{"formula": "GeO2", "sg": "P1, No. 1", "xc": "r2SCAN shifted to the HSE06 gap", "photon energy hν at the 1 per micron onset of direct absorption [eV]": 5.78, "calculated absorption threshold measured from the band-gap energy [eV]": 0.48, "photon energy hν at the 10 per micron onset of direct absorption [eV]": 6.30, "coefficient of direct absorption for 589 nm light [per μm]": 0.00, "maximum theoretical PV efficiency for a 0.5-micrometer-thick absorber (direct absorption only) [%]": 0.0}